CaPbF4 [R-3m], +1% biaxial strain in the (0001) plane
functional: DFT (PBEsol)
remark: without LO-TO splitting
highest Γ-point phonon frequency: 322 1/cm